Calculated properties

NaAgTe [P63/mmc] by SevenNet-0 (machine-learned potential) (remark: without LO-TO splitting) => top zone-centre optical mode 139 1/cm
trigonal TaNbCSe₂ [#156] by BEEF-vdW => density of states within about 0.2 eV of the Fermi energy 0.202 states/eV per atom